Calculated properties

freestanding Hf₀.₅Zr₀.₅O₂ membrane with (100) faces and 6 cation layers, derived from the polar oIII polymorph (Pca2_1), c-axis polar, Hf and Zr planes alternating, (1×2) cell, no adsorbates, 2 Lu substituted for Hf and 1 O vacancy in each 51 Å² cell, dopants in the first cation layer at the face of lower vacuum level before doping by LDA on r²SCAN+rVV10 geometries (remark: the same calculation in r2SCAN+rVV10 missed its lab check; the doped film is only metastable; includes a rearrangement of a face with the dopants in the middle) -> segregation energy from the film's middle (negative if favorable) -0.383 eV per Lu